DFT results

Formula & Symmetry & System & Functional & Ionization potential [eV] \\
\hline
CaTiF6 & C2/m & (100) surface, 12.3 Å film & DFT-HSE06 & 10.84 \\